First-principles data

| formula | space group | method | remark | magnetic moment [μB/atom] |
|---|---|---|---|---|
| Dy2Fe14Al3 | R3m | r²SCAN | 4f moments left out | 1.81 |
| In5Bi2Te | Cm | r²SCAN+rVV10 | - | 0.00 |
| Ba4Ag3Mn2O4Se4 | Ibam | r²SCAN | the magnetic order is undecided | 0.00 |
| Hf4GaN2 | P63/mmc | r²SCAN | the magnetic order is undecided | 0.07 |
| LaBiSb | Cmce | r²SCAN+rVV10 | - | 0.00 |
| KGe2N3 | Cmc21 | HSE | - | 0.00 |
| InAsO4 | P21/c | r²SCAN | - | 0.00 |
| HgSO4 | Pmn21 | r²SCANh | - | 0.00 |